Simulation summary

[DFT-LDA] Bi2ErLi3 in P-3m1, trigonal: near-Fermi-level density of states (DOS, window half-width ≈ 0.2 eV) = 3.091 states/eV per atom, degree of spin polarisation around E_F = -92.94 %, maximum spin magnetic moment on a single atom = 2.444 μ_B
[SOGGA11] Ca2O3Sr in P-3m1, trigonal: E_form = -2.28 eV per atom